Relaxed structures from a DFT study of Cu on Zr's site at the prismatic ⟨a⟩ edge dislocation in Zr (P63/mmc)

They can include metastable forms and reference structures, such as a clean host or a free molecule. Learned potentials proposed many of the starting structures, and made any amorphous part.

The defect in the dipole's cell (CuZr647), relaxed in PBEsol with the first 424 atoms held:
648
Lattice="42.8226 0 0 1.4974 33.2304 0 0 0 10.2462" pbc="T T T"
Zr 32.232 1.549 0.002
Zr 25.672 1.623 0.001
Zr 28.947 1.563 0.002
Zr 35.514 1.585 0.002
Zr 22.397 1.718 0.001
Zr 38.797 1.658 0.001
Zr 19.105 1.843 0.001
Zr 27.325 4.314 0.002
Zr 30.59 4.271 0.002
Zr 33.858 4.281 0.002
Zr 37.131 4.336 0.002
Zr 24.057 4.397 0.002
Zr 40.414 4.427 0.001
Zr 20.778 4.509 0.001
Zr 17.471 4.646 0.001
Zr 28.981 7.032 0.002
Zr 32.212 7.011 0.002
Zr 35.45 7.041 0.002
Zr 25.745 7.098 0.002
Zr 38.702 7.116 0.001
Zr 22.488 7.199 0.002
Zr 41.988 7.227 0.001
Zr 19.185 7.325 0.002
Zr 2.51 7.369 0
Zr 5.886 7.537 -0.001
Zr 15.815 7.493 0.002
Zr 9.193 7.571 0
Zr 12.492 7.559 0
Zr 27.467 9.833 0.002
Zr 30.615 9.784 0.002
Zr 33.768 9.786 0.002
Zr 36.917 9.84 0.002
Zr 24.33 9.92 0.002
Zr 40.05 9.937 0.001
Zr 21.213 10.041 0.002
Zr 43.151 10.082 0
Zr 18.153 10.219 0.001
Zr 3.355 10.304 0
Zr 6.324 10.525 0
Zr 15.158 10.459 0
Zr 9.267 10.57 -0.001
Zr 12.204 10.558 0.001
Zr 29.077 12.608 0.002
Zr 32.178 12.577 0.002
Zr 35.278 12.61 0.002
Zr 25.98 12.685 0.002
Zr 38.373 12.695 0.002
Zr 22.896 12.801 0.002
Zr 41.447 12.831 0.001
Zr 1.659 13.036 0
Zr 19.847 12.976 0.001
Zr 4.687 13.236 0
Zr 16.818 13.181 0.001
Zr 7.727 13.33 0
Zr 10.751 13.344 0
Zr 13.777 13.309 0.001
Zr 30.638 15.406 0.002
Zr 33.693 15.406 0.002
Zr 27.572 15.465 0.002
Zr 36.757 15.468 0.002
Zr 24.507 15.57 0.001
Zr 39.818 15.588 0.002
Zr 21.46 15.733 0.001
Zr 42.86 15.772 0.001
Zr 18.414 15.911 0.001
Zr 3.085 15.954 0
Zr 15.351 16.044 0
Zr 32.156 18.249 0.002
Zr 26.093 18.335 0.001
Zr 29.136 18.255 0.001
Zr 35.175 18.259 0.002
Zr 38.214 18.342 0.002
Zr 23.054 18.491 0.001
Zr 41.251 18.511 0.001
Zr 19.999 18.65 0.001
Zr 27.659 21.09 0.001
Zr 30.646 21.107 0.002
Zr 33.649 21.113 0.002
Zr 36.638 21.099 0.002
Zr 24.653 21.218 0.001
Zr 39.639 21.227 0.002
Zr 21.606 21.376 0
Zr 26.25 23.966 0.001
Zr 29.192 23.987 0.002
Zr 32.144 23.988 0.002
Zr 35.098 23.994 0.003
Zr 38.037 23.979 0.003
Zr 23.232 24.093 0
Zr 25.383 26.79 0
Zr 28.746 26.793 0
Zr 32.094 26.797 0.001
Zr 35.438 26.797 0.002
Zr 38.808 26.79 0.002
Zr 22.065 26.892 0
Zr 27.112 29.431 0.001
Zr 30.425 29.421 0.002
Zr 33.754 29.421 0.002
Zr 37.078 29.42 0.001
Zr 23.828 29.511 0.001
Zr 28.782 32.109 0.001
Zr 32.086 32.084 0.002
Zr 35.396 32.091 0.002
Zr 38.689 32.14 0.002
Zr 25.501 32.178 0.001
Zr 22.217 32.285 0.001
Zr 27.29 0.741 2.563
Zr 30.582 0.717 2.563
Zr 33.878 0.727 2.563
Zr 24.01 0.812 2.562
Zr 37.167 0.782 2.563
Zr 20.722 0.927 2.562
Zr 28.945 3.427 2.563
Zr 32.221 3.416 2.563
Zr 35.497 3.45 2.563
Zr 25.674 3.481 2.563
Zr 38.778 3.525 2.563
Zr 22.4 3.577 2.563
Zr 42.074 3.641 2.563
Zr 19.111 3.702 2.562
Zr 15.829 3.793 2.562
Zr 30.59 6.118 2.563
Zr 33.822 6.127 2.563
Zr 24.126 6.227 2.563
Zr 27.36 6.154 2.563
Zr 37.06 6.177 2.563
Zr 20.871 6.325 2.563
Zr 40.314 6.259 2.563
Zr 0.78 6.364 2.562
Zr 4.149 6.444 2.561
Zr 10.855 6.436 2.562
Zr 14.204 6.439 2.563
Zr 17.565 6.43 2.563
Zr 32.183 8.837 2.564
Zr 25.886 8.916 2.563
Zr 29.029 8.854 2.564
Zr 35.339 8.866 2.564
Zr 38.481 8.937 2.563
Zr 22.765 9.011 2.563
Zr 41.598 9.038 2.562
Zr 19.672 9.122 2.563
Zr 1.852 9.156 2.561
Zr 7.788 9.242 2.561
Zr 10.742 9.245 2.56
Zr 13.693 9.245 2.559
Zr 4.849 9.253 2.56
Zr 16.643 9.253 2.563
Zr 27.494 11.63 2.563
Zr 30.61 11.58 2.564
Zr 33.733 11.583 2.563
Zr 36.851 11.641 2.563
Zr 24.39 11.719 2.563
Zr 39.957 11.738 2.563
Zr 21.299 11.835 2.563
Zr 43.042 11.869 2.562
Zr 3.256 12.031 2.561
Zr 18.245 11.991 2.562
Zr 6.252 12.135 2.561
Zr 9.245 12.12 2.561
Zr 12.247 12.128 2.562
Zr 15.234 12.129 2.562
Zr 32.161 14.324 2.564
Zr 25.983 14.445 2.563
Zr 29.068 14.361 2.563
Zr 35.254 14.362 2.564
Zr 38.341 14.453 2.564
Zr 22.905 14.56 2.562
Zr 41.419 14.58 2.563
Zr 19.847 14.716 2.562
Zr 1.649 14.751 2.562
Zr 4.686 14.91 2.562
Zr 16.806 14.877 2.562
Zr 13.764 14.97 2.562
Zr 30.622 17.101 2.563
Zr 33.682 17.101 2.564
Zr 27.554 17.172 2.563
Zr 36.75 17.173 2.564
Zr 24.488 17.296 2.563
Zr 39.817 17.304 2.563
Zr 21.44 17.472 2.562
Zr 42.862 17.494 2.562
Zr 18.396 17.64 2.562
Zr 29.122 19.912 2.563
Zr 32.146 19.887 2.563
Zr 35.17 19.91 2.563
Zr 26.08 20.024 2.562
Zr 38.212 20.021 2.564
Zr 23.052 20.226 2.562
Zr 41.238 20.234 2.563
Zr 20.008 20.408 2.561
Zr 27.732 22.744 2.562
Zr 30.681 22.669 2.563
Zr 33.617 22.665 2.564
Zr 36.563 22.726 2.563
Zr 24.744 22.982 2.562
Zr 39.538 22.972 2.564
Zr 21.695 23.168 2.561
Zr 27.134 25.717 2.561
Zr 30.45 25.669 2.563
Zr 33.748 25.666 2.564
Zr 37.06 25.709 2.564
Zr 23.76 25.888 2.561
Zr 28.781 28.512 2.563
Zr 32.09 28.497 2.563
Zr 35.4 28.51 2.563
Zr 25.473 28.568 2.562
Zr 38.716 28.563 2.563
Zr 22.161 28.705 2.562
Zr 30.427 31.237 2.563
Zr 33.737 31.235 2.563
Zr 27.125 31.271 2.563
Zr 37.046 31.26 2.563
Zr 23.836 31.37 2.562
Zr 32.232 1.549 5.125
Zr 25.672 1.623 5.125
Zr 28.947 1.563 5.125
Zr 35.515 1.585 5.125
Zr 22.397 1.718 5.124
Zr 38.797 1.658 5.125
Zr 19.105 1.843 5.124
Zr 27.325 4.314 5.125
Zr 30.59 4.271 5.125
Zr 33.857 4.28 5.125
Zr 37.131 4.336 5.125
Zr 24.057 4.397 5.125
Zr 40.414 4.427 5.124
Zr 20.778 4.509 5.124
Zr 17.471 4.646 5.124
Zr 28.981 7.032 5.125
Zr 32.212 7.011 5.125
Zr 35.45 7.041 5.125
Zr 25.745 7.098 5.125
Zr 38.702 7.116 5.125
Zr 22.489 7.199 5.125
Zr 41.988 7.227 5.124
Zr 19.185 7.325 5.125
Zr 2.51 7.369 5.123
Zr 5.886 7.537 5.122
Zr 15.815 7.493 5.125
Zr 9.193 7.571 5.123
Zr 12.492 7.559 5.123
Zr 27.467 9.833 5.125
Zr 30.615 9.784 5.125
Zr 33.768 9.786 5.125
Zr 36.917 9.84 5.125
Zr 24.33 9.92 5.125
Zr 40.05 9.937 5.124
Zr 21.213 10.041 5.125
Zr 43.151 10.082 5.123
Zr 18.153 10.219 5.124
Zr 3.355 10.304 5.123
Zr 6.324 10.525 5.123
Zr 15.158 10.459 5.123
Zr 9.267 10.57 5.123
Zr 12.204 10.558 5.124
Zr 29.077 12.608 5.125
Zr 32.178 12.577 5.125
Zr 35.278 12.609 5.125
Zr 25.98 12.685 5.125
Zr 38.373 12.694 5.125
Zr 22.896 12.801 5.125
Zr 41.447 12.831 5.124
Zr 1.659 13.036 5.123
Zr 19.847 12.975 5.125
Zr 4.687 13.236 5.123
Zr 16.818 13.181 5.124
Zr 7.727 13.33 5.123
Zr 10.75 13.344 5.123
Zr 13.776 13.309 5.124
Zr 30.638 15.406 5.125
Zr 33.693 15.406 5.125
Zr 27.572 15.465 5.125
Zr 36.757 15.468 5.125
Zr 24.507 15.57 5.124
Zr 39.818 15.588 5.125
Zr 21.46 15.733 5.124
Zr 42.86 15.772 5.124
Zr 18.414 15.911 5.124
Zr 3.085 15.954 5.123
Zr 15.351 16.044 5.124
Zr 32.156 18.248 5.125
Zr 26.093 18.335 5.124
Zr 29.136 18.255 5.125
Zr 35.175 18.259 5.125
Zr 38.214 18.342 5.125
Zr 23.054 18.491 5.124
Zr 41.251 18.511 5.124
Zr 19.999 18.65 5.124
Zr 27.658 21.09 5.124
Zr 30.646 21.107 5.125
Zr 33.649 21.112 5.125
Zr 36.638 21.099 5.125
Zr 24.653 21.218 5.124
Zr 39.639 21.227 5.125
Zr 21.606 21.376 5.123
Zr 26.25 23.966 5.124
Zr 29.192 23.987 5.125
Zr 32.144 23.988 5.126
Zr 35.098 23.993 5.126
Zr 38.036 23.979 5.126
Zr 23.232 24.093 5.123
Zr 25.383 26.79 5.123
Zr 28.746 26.793 5.123
Zr 32.094 26.797 5.125
Zr 35.438 26.797 5.125
Zr 38.808 26.79 5.125
Zr 22.065 26.892 5.123
Zr 27.111 29.431 5.124
Zr 30.425 29.421 5.125
Zr 33.754 29.421 5.125
Zr 37.078 29.42 5.124
Zr 23.828 29.511 5.124
Zr 28.782 32.109 5.125
Zr 32.086 32.084 5.125
Zr 35.396 32.091 5.125
Zr 38.689 32.14 5.125
Zr 25.501 32.178 5.124
Zr 22.217 32.285 5.124
Zr 27.29 0.741 7.686
Zr 30.582 0.717 7.686
Zr 33.878 0.727 7.686
Zr 24.01 0.812 7.685
Zr 37.167 0.782 7.686
Zr 20.722 0.927 7.685
Zr 28.945 3.427 7.686
Zr 32.221 3.416 7.686
Zr 35.497 3.45 7.686
Zr 25.674 3.481 7.686
Zr 38.778 3.526 7.686
Zr 22.4 3.577 7.686
Zr 42.074 3.641 7.686
Zr 19.111 3.702 7.685
Zr 15.829 3.793 7.685
Zr 30.59 6.118 7.686
Zr 33.822 6.127 7.686
Zr 24.126 6.227 7.686
Zr 27.36 6.154 7.686
Zr 37.06 6.177 7.686
Zr 20.871 6.325 7.686
Zr 40.314 6.259 7.686
Zr 0.78 6.364 7.685
Zr 4.149 6.444 7.684
Zr 10.855 6.436 7.685
Zr 14.203 6.439 7.686
Zr 17.565 6.43 7.686
Zr 32.183 8.837 7.687
Zr 25.886 8.916 7.686
Zr 29.029 8.854 7.687
Zr 35.339 8.866 7.687
Zr 38.481 8.937 7.686
Zr 22.765 9.011 7.686
Zr 41.598 9.038 7.685
Zr 19.672 9.122 7.686
Zr 1.852 9.156 7.684
Zr 7.788 9.242 7.684
Zr 10.742 9.245 7.683
Zr 13.693 9.245 7.682
Zr 4.849 9.253 7.683
Zr 16.643 9.253 7.686
Zr 27.495 11.63 7.686
Zr 30.61 11.58 7.687
Zr 33.733 11.583 7.687
Zr 36.851 11.641 7.686
Zr 24.39 11.719 7.686
Zr 39.957 11.738 7.686
Zr 21.299 11.835 7.686
Zr 43.042 11.869 7.685
Zr 3.256 12.031 7.684
Zr 18.245 11.991 7.685
Zr 6.252 12.135 7.684
Zr 9.245 12.12 7.684
Zr 12.247 12.129 7.685
Zr 15.234 12.129 7.685
Zr 32.161 14.324 7.687
Zr 25.983 14.445 7.686
Zr 29.068 14.36 7.687
Zr 35.254 14.362 7.687
Zr 38.341 14.453 7.687
Zr 22.905 14.56 7.686
Zr 41.419 14.58 7.686
Zr 19.847 14.716 7.685
Zr 1.649 14.751 7.685
Zr 4.686 14.91 7.685
Zr 16.806 14.877 7.685
Zr 13.764 14.969 7.685
Zr 30.622 17.101 7.686
Zr 33.682 17.101 7.687
Zr 27.554 17.172 7.686
Zr 36.75 17.173 7.687
Zr 24.488 17.296 7.686
Zr 39.817 17.304 7.686
Zr 21.44 17.472 7.685
Zr 42.862 17.494 7.685
Zr 18.396 17.64 7.685
Zr 29.122 19.912 7.686
Zr 32.146 19.887 7.686
Zr 35.17 19.909 7.687
Zr 26.08 20.024 7.685
Zr 38.212 20.021 7.687
Zr 23.052 20.226 7.685
Zr 41.238 20.234 7.686
Zr 20.008 20.408 7.684
Zr 27.732 22.744 7.686
Zr 30.681 22.669 7.686
Zr 33.617 22.665 7.686
Zr 36.563 22.726 7.686
Zr 24.745 22.982 7.685
Zr 39.538 22.973 7.687
Zr 21.695 23.168 7.684
Zr 27.134 25.717 7.684
Zr 30.45 25.669 7.686
Zr 33.748 25.666 7.687
Zr 37.06 25.709 7.687
Zr 23.76 25.888 7.684
Zr 28.781 28.512 7.686
Zr 32.09 28.497 7.686
Zr 35.4 28.51 7.686
Zr 25.473 28.568 7.685
Zr 38.716 28.563 7.686
Zr 22.161 28.705 7.685
Zr 30.427 31.237 7.686
Zr 33.737 31.235 7.686
Zr 27.125 31.271 7.686
Zr 37.046 31.26 7.686
Zr 23.836 31.37 7.685
Zr 42.1 1.768 0.001
Zr 2.607 1.891 0.001
Zr 15.811 1.949 0.001
Zr 5.905 1.977 0
Zr 9.201 1.997 0
Zr 12.503 1.978 0
Zr 0.9 4.545 0.001
Zr 4.234 4.68 0
Zr 7.544 4.728 0
Zr 10.849 4.733 0
Zr 14.156 4.708 0.001
Zr 6.152 16.077 0.001
Zr 9.221 16.133 0
Zr 12.283 16.125 0.001
Zr 1.487 18.681 0
Zr 4.572 18.809 0
Zr 16.922 18.774 0.001
Zr 7.654 18.877 0
Zr 10.748 18.903 0
Zr 13.833 18.872 0
Zr 42.684 21.389 0.001
Zr 2.954 21.518 0.001
Zr 18.52 21.496 0
Zr 6.073 21.628 0.001
Zr 9.181 21.648 0.001
Zr 15.416 21.594 0
Zr 12.291 21.668 0.001
Zr 41.049 24.099 0.002
Zr 1.316 24.211 0.001
Zr 20.143 24.204 0
Zr 4.438 24.31 0.001
Zr 17.025 24.301 0
Zr 7.58 24.406 0.002
Zr 10.733 24.429 0.002
Zr 13.886 24.372 0.001
Zr 42.176 26.887 0.002
Zr 2.647 26.988 0.001
Zr 5.914 27.048 0.001
Zr 18.795 26.992 0
Zr 9.114 27.106 0
Zr 12.305 27.09 0.001
Zr 15.549 27.068 0.001
Zr 40.379 29.476 0.001
Zr 20.538 29.636 0.001
Zr 43.692 29.614 0.001
Zr 4.165 29.72 0.001
Zr 17.265 29.739 0.001
Zr 7.484 29.77 -0.001
Zr 10.68 29.797 0.001
Zr 13.993 29.798 0
Zr 41.982 32.234 0.001
Zr 2.479 32.367 0.001
Zr 5.795 32.439 0
Zr 18.931 32.406 0.001
Zr 9.066 32.509 0
Zr 12.339 32.488 0
Zr 15.649 32.484 0.001
Zr 5.805 28.913 2.546
Zr 12.354 28.962 2.547
Zr 40.464 0.886 2.563
Zr 0.96 1.019 2.562
Zr 17.438 1.041 2.562
Zr 4.264 1.085 2.561
Zr 7.548 1.12 2.567
Zr 10.845 1.126 2.561
Zr 14.157 1.116 2.563
Zr 2.572 3.763 2.562
Zr 5.871 3.802 2.564
Zr 9.19 3.799 2.564
Zr 12.512 3.802 2.562
Zr 7.513 6.432 2.563
Zr 7.721 14.977 2.563
Zr 10.741 14.983 2.562
Zr 3.087 17.676 2.562
Zr 6.146 17.777 2.562
Zr 9.209 17.822 2.561
Zr 12.266 17.819 2.562
Zr 15.33 17.761 2.562
Zr 1.464 20.439 2.565
Zr 16.922 20.54 2.563
Zr 4.544 20.574 2.562
Zr 7.631 20.616 2.557
Zr 10.733 20.639 2.558
Zr 13.825 20.632 2.561
Zr 42.583 23.185 2.564
Zr 2.878 23.328 2.566
Zr 18.578 23.298 2.562
Zr 6.022 23.43 2.576
Zr 9.151 23.431 2.551
Zr 15.436 23.399 2.565
Zr 12.282 23.467 2.574
Zr 40.452 25.893 2.563
Zr 20.444 26.015 2.561
Zr 43.794 26.025 2.561
Zr 4.263 26.144 2.57
Zr 17.175 26.119 2.559
Zr 7.538 26.226 2.611
Zr 10.664 26.247 2.618
Zr 13.924 26.204 2.571
Zr 42.051 28.704 2.563
Zr 2.515 28.826 2.558
Zr 18.882 28.819 2.562
Zr 9.082 28.895 2.609
Zr 15.625 28.91 2.558
Zr 40.349 31.346 2.563
Zr 20.543 31.496 2.562
Zr 43.664 31.489 2.561
Zr 4.135 31.593 2.558
Zr 7.439 31.622 2.57
Zr 10.696 31.647 2.572
Zr 17.272 31.599 2.561
Zr 14.002 31.666 2.558
Zr 42.101 1.766 5.124
Zr 2.609 1.886 5.124
Zr 15.81 1.948 5.124
Zr 5.904 1.956 5.123
Zr 9.2 1.975 5.123
Zr 12.499 1.973 5.123
Zr 0.901 4.544 5.124
Zr 4.235 4.675 5.123
Zr 7.544 4.719 5.123
Zr 10.848 4.729 5.123
Zr 14.155 4.707 5.124
Zr 6.153 16.082 5.123
Zr 9.221 16.139 5.123
Zr 12.282 16.13 5.123
Zr 1.49 18.684 5.123
Zr 4.575 18.817 5.123
Zr 16.92 18.777 5.124
Zr 7.658 18.889 5.123
Zr 10.743 18.915 5.123
Zr 13.83 18.878 5.123
Zr 42.69 21.394 5.125
Zr 2.969 21.533 5.124
Zr 18.514 21.5 5.123
Zr 6.09 21.632 5.124
Zr 15.401 21.605 5.123
Zr 9.18 21.674 5.124
Zr 12.276 21.67 5.123
Zr 41.051 24.099 5.125
Zr 1.325 24.22 5.124
Zr 20.141 24.205 5.123
Zr 4.463 24.339 5.124
Zr 17.015 24.309 5.123
Zr 7.657 24.442 5.125
Zr 10.663 24.45 5.124
Zr 13.856 24.394 5.124
Zr 42.176 26.886 5.125
Zr 2.634 26.999 5.124
Zr 18.795 26.991 5.123
Zr 5.932 27.104 5.123
Cu 9.101 27.132 5.123
Zr 12.276 27.146 5.125
Zr 15.559 27.077 5.124
Zr 40.38 29.475 5.124
Zr 20.536 29.636 5.124
Zr 43.693 29.617 5.124
Zr 4.17 29.711 5.123
Zr 7.445 29.701 5.123
Zr 10.718 29.725 5.123
Zr 17.262 29.742 5.124
Zr 13.984 29.786 5.124
Zr 41.984 32.234 5.125
Zr 2.482 32.36 5.124
Zr 5.784 32.426 5.123
Zr 18.929 32.406 5.124
Zr 9.064 32.459 5.123
Zr 12.349 32.476 5.123
Zr 15.646 32.476 5.124
Zr 7.537 26.226 7.636
Zr 10.664 26.247 7.627
Zr 9.082 28.894 7.635
Zr 40.464 0.886 7.686
Zr 0.96 1.019 7.685
Zr 17.438 1.041 7.685
Zr 4.265 1.084 7.686
Zr 7.548 1.12 7.68
Zr 10.845 1.125 7.686
Zr 14.157 1.116 7.684
Zr 2.572 3.763 7.685
Zr 5.871 3.802 7.683
Zr 9.19 3.799 7.683
Zr 12.512 3.801 7.685
Zr 7.513 6.431 7.682
Zr 7.721 14.977 7.684
Zr 10.741 14.983 7.684
Zr 3.087 17.676 7.684
Zr 6.146 17.777 7.685
Zr 9.209 17.822 7.686
Zr 12.266 17.819 7.685
Zr 15.33 17.761 7.684
Zr 1.464 20.439 7.683
Zr 16.922 20.54 7.683
Zr 4.544 20.574 7.685
Zr 7.631 20.616 7.69
Zr 10.734 20.639 7.69
Zr 13.825 20.632 7.686
Zr 42.583 23.186 7.685
Zr 2.878 23.328 7.682
Zr 18.578 23.298 7.683
Zr 6.021 23.43 7.672
Zr 9.151 23.431 7.698
Zr 15.436 23.398 7.681
Zr 12.282 23.467 7.674
Zr 40.452 25.893 7.687
Zr 20.444 26.015 7.684
Zr 43.794 26.025 7.688
Zr 4.263 26.144 7.678
Zr 17.175 26.119 7.687
Zr 13.925 26.204 7.677
Zr 42.051 28.704 7.686
Zr 2.516 28.827 7.69
Zr 18.882 28.819 7.685
Zr 5.805 28.913 7.699
Zr 15.626 28.909 7.689
Zr 12.354 28.962 7.7
Zr 40.349 31.346 7.686
Zr 20.543 31.496 7.685
Zr 43.664 31.489 7.687
Zr 4.135 31.593 7.689
Zr 7.438 31.622 7.675
Zr 10.696 31.647 7.674
Zr 17.272 31.599 7.687
Zr 14.002 31.666 7.689

The defect in the perfect supercell (CuZr255), relaxed in PBEsol with the first 38 atoms held:
256
Lattice="25.4644 0 0 12.7322 22.0528 0 0 0 10.2462" pbc="T T T"
Zr 12.732 1.838 0
Zr 12.732 7.351 0
Zr 11.141 10.108 0
Zr 14.324 10.108 0
Zr 19.098 12.864 0
Zr 31.83 12.864 0
Zr 23.873 15.621 0
Zr 27.056 15.621 0
Zr 25.464 18.377 0
Zr 12.732 3.676 2.562
Zr 12.732 9.189 2.562
Zr 7.958 11.945 2.562
Zr 17.507 11.945 2.562
Zr 22.281 14.702 2.562
Zr 25.464 14.702 2.562
Zr 28.648 14.702 2.562
Zr 23.873 17.459 2.562
Zr 27.056 17.459 2.562
Zr 25.464 20.215 2.562
Zr 12.732 1.838 5.123
Zr 12.732 7.351 5.123
Zr 11.141 10.108 5.123
Zr 14.324 10.108 5.123
Zr 19.098 12.864 5.123
Zr 31.83 12.864 5.123
Zr 23.873 15.621 5.123
Zr 27.056 15.621 5.123
Zr 25.464 18.377 5.123
Zr 12.732 3.676 7.685
Zr 12.732 9.189 7.685
Zr 7.958 11.945 7.685
Zr 17.507 11.945 7.685
Zr 22.281 14.702 7.685
Zr 25.464 14.702 7.685
Zr 28.648 14.702 7.685
Zr 23.873 17.459 7.685
Zr 27.056 17.459 7.685
Zr 25.464 20.215 7.685
Zr 9.533 1.838 0
Zr 15.932 1.839 0
Zr 19.127 1.848 0.001
Cu 25.465 1.838 0
Zr 3.104 1.876 -0.001
Zr 22.362 1.88 0
Zr 23.878 4.509 0.001
Zr 27.051 4.506 0.002
Zr 4.758 4.585 0
Zr 7.95 4.596 0
Zr 11.138 4.592 0
Zr 14.327 4.593 0
Zr 17.516 4.598 0.001
Zr 20.708 4.585 0.001
Zr 6.363 7.343 0
Zr 9.547 7.35 0
Zr 19.102 7.344 0
Zr 22.288 7.322 0.001
Zr 25.465 7.308 0.001
Zr 28.64 7.322 0
Zr 15.918 7.351 0
Zr 7.955 10.107 0
Zr 17.511 10.107 0.001
Zr 20.699 10.094 0
Zr 23.876 10.091 0.001
Zr 27.054 10.091 0
Zr 30.231 10.094 0
Zr 9.55 12.868 0
Zr 12.733 12.867 0
Zr 15.917 12.868 0
Zr 22.283 12.86 0
Zr 25.465 12.86 0.001
Zr 28.647 12.86 0
Zr 11.149 15.628 0
Zr 14.32 15.628 0
Zr 17.499 15.635 0
Zr 20.687 15.624 0
Zr 30.244 15.626 0
Zr 33.431 15.635 0
Zr 12.734 18.398 -0.001
Zr 15.893 18.399 -0.001
Zr 19.086 18.389 0
Zr 22.277 18.38 0
Zr 28.653 18.381 0
Zr 31.846 18.39 0
Zr 35.037 18.397 0.001
Zr 20.674 21.141 0
Zr 23.869 21.135 0
Zr 27.062 21.136 0
Zr 30.257 21.142 0
Zr 17.471 21.156 0
Zr 33.461 21.157 -0.001
Zr 36.681 21.182 0.001
Zr 1.536 0.948 2.503
Zr 23.924 0.948 2.507
Zr 25.46 3.614 2.506
Zr 4.743 0.927 2.552
Zr 7.941 0.919 2.562
Zr 11.134 0.919 2.561
Zr 14.328 0.92 2.561
Zr 17.522 0.919 2.563
Zr 20.718 0.928 2.552
Zr 3.191 3.68 2.579
Zr 6.376 3.679 2.564
Zr 9.549 3.676 2.561
Zr 15.914 3.676 2.561
Zr 19.086 3.681 2.566
Zr 22.268 3.683 2.579
Zr 4.783 6.439 2.564
Zr 7.961 6.434 2.563
Zr 11.14 6.432 2.561
Zr 14.322 6.432 2.561
Zr 17.501 6.435 2.564
Zr 20.679 6.439 2.566
Zr 23.878 6.402 2.553
Zr 27.047 6.4 2.554
Zr 6.366 9.189 2.562
Zr 9.549 9.189 2.561
Zr 15.914 9.189 2.562
Zr 19.097 9.19 2.561
Zr 22.287 9.175 2.564
Zr 25.463 9.171 2.558
Zr 28.639 9.174 2.563
Zr 11.14 11.945 2.561
Zr 14.324 11.944 2.561
Zr 20.691 11.941 2.561
Zr 23.873 11.937 2.561
Zr 27.054 11.938 2.56
Zr 30.236 11.94 2.561
Zr 9.549 14.701 2.561
Zr 12.732 14.696 2.563
Zr 15.915 14.7 2.561
Zr 19.095 14.705 2.561
Zr 31.833 14.705 2.561
Zr 11.139 17.446 2.565
Zr 14.325 17.446 2.565
Zr 17.497 17.471 2.562
Zr 20.683 17.463 2.56
Zr 30.245 17.464 2.561
Zr 33.429 17.472 2.563
Zr 12.732 20.201 2.578
Zr 15.891 20.236 2.551
Zr 19.082 20.223 2.557
Zr 22.273 20.217 2.56
Zr 28.655 20.218 2.561
Zr 31.845 20.224 2.558
Zr 35.036 20.236 2.552
Zr 3.15 1.818 5.123
Zr 6.342 1.837 5.122
Zr 9.538 1.838 5.123
Zr 15.927 1.838 5.123
Zr 19.123 1.837 5.124
Zr 22.315 1.819 5.123
Zr 25.465 1.838 5.123
Zr 4.775 4.595 5.122
Zr 7.958 4.594 5.123
Zr 11.14 4.593 5.124
Zr 14.325 4.593 5.123
Zr 17.507 4.595 5.124
Zr 20.689 4.595 5.124
Zr 23.907 4.576 5.123
Zr 27.022 4.575 5.125
Zr 22.295 7.331 5.124
Zr 28.634 7.33 5.123
Zr 6.366 7.352 5.123
Zr 9.55 7.352 5.123
Zr 15.915 7.352 5.123
Zr 19.099 7.353 5.123
Zr 25.465 7.351 5.124
Zr 7.956 10.108 5.124
Zr 17.509 10.108 5.123
Zr 20.696 10.099 5.124
Zr 23.876 10.106 5.124
Zr 27.053 10.107 5.123
Zr 30.233 10.098 5.123
Zr 9.549 12.866 5.123
Zr 12.733 12.863 5.123
Zr 15.917 12.866 5.123
Zr 22.282 12.863 5.123
Zr 25.465 12.865 5.124
Zr 28.647 12.863 5.123
Zr 11.141 15.621 5.123
Zr 14.326 15.621 5.123
Zr 17.502 15.631 5.123
Zr 20.689 15.622 5.123
Zr 30.241 15.624 5.123
Zr 33.428 15.631 5.123
Zr 12.733 18.376 5.123
Zr 15.905 18.4 5.123
Zr 19.099 18.381 5.123
Zr 22.282 18.377 5.123
Zr 28.648 18.378 5.123
Zr 31.832 18.382 5.123
Zr 35.026 18.399 5.123
Zr 17.506 21.135 5.122
Zr 20.687 21.132 5.123
Zr 23.871 21.134 5.123
Zr 27.059 21.134 5.123
Zr 30.244 21.133 5.123
Zr 33.424 21.135 5.123
Zr 14.324 21.173 5.121
Zr 36.605 21.172 5.123
Zr 1.538 0.949 7.738
Zr 4.743 0.927 7.693
Zr 7.94 0.918 7.683
Zr 11.134 0.919 7.685
Zr 14.327 0.919 7.685
Zr 17.521 0.919 7.684
Zr 20.719 0.929 7.694
Zr 23.925 0.948 7.742
Zr 25.463 3.612 7.742
Zr 3.193 3.682 7.669
Zr 6.376 3.679 7.68
Zr 9.549 3.676 7.686
Zr 15.914 3.676 7.686
Zr 19.086 3.681 7.682
Zr 22.27 3.681 7.668
Zr 4.782 6.439 7.681
Zr 7.961 6.434 7.683
Zr 11.14 6.432 7.685
Zr 14.322 6.432 7.685
Zr 17.501 6.435 7.683
Zr 20.679 6.439 7.682
Zr 23.879 6.4 7.695
Zr 27.047 6.4 7.695
Zr 6.366 9.188 7.686
Zr 9.549 9.188 7.685
Zr 15.914 9.189 7.685
Zr 19.097 9.189 7.686
Zr 22.288 9.174 7.684
Zr 25.463 9.171 7.689
Zr 28.638 9.174 7.684
Zr 11.14 11.944 7.685
Zr 14.324 11.944 7.685
Zr 20.691 11.941 7.685
Zr 23.873 11.937 7.686
Zr 27.054 11.937 7.687
Zr 30.236 11.94 7.685
Zr 9.549 14.7 7.685
Zr 12.732 14.696 7.683
Zr 15.915 14.7 7.685
Zr 19.095 14.705 7.685
Zr 31.833 14.705 7.685
Zr 11.139 17.446 7.682
Zr 14.324 17.446 7.68
Zr 17.497 17.472 7.683
Zr 20.683 17.463 7.686
Zr 30.245 17.464 7.687
Zr 33.429 17.471 7.684
Zr 12.732 20.201 7.667
Zr 15.89 20.237 7.693
Zr 19.082 20.223 7.688
Zr 22.273 20.217 7.686
Zr 28.655 20.218 7.687
Zr 31.845 20.224 7.689
Zr 35.035 20.235 7.694
Zr 6.338 1.847 10.245
Zr 14.25 21.184 10.244
